Simulation summary

crystal & space group & method & remark & highest phonon wavenumber at q = 0 (without LO–TO splitting) [cm⁻¹] \\
\hline
C6 Hf2 Ta7 & P1, triclinic & PET-OMAD-S (machine-learned potential) & without LO-TO splitting & 672 \\
CaCoAgSi2 & I-4m2 & hybrid DFT (HSE06) & without LO-TO splitting & 409 \\
Mn2Zn5Ga & Pbam & DFT (PBEsol) & without LO-TO splitting & 245 \\
C5 Mo2 Si2 Ta1 & P3m1, trigonal & SevenNet-l3i5 (machine-learned potential) & without LO-TO splitting & 902 \\
Co4 Ir3 Ru1 & Cm, monoclinic & PET-OMat-S (machine-learned potential) & without LO-TO splitting & 241 \\
Co1 Pd7 & Fm-3m, cubic & DFT (PBEsol) & without LO-TO splitting & 250 \\
Cd1 Fe2 Si1 & P4/mmm, tetragonal & DFT (PBEsol) & without LO-TO splitting & 353 \\
Al7P2As3Sb2 & Cm & PET-OMat-S (machine-learned potential) & without LO-TO splitting & 415 \\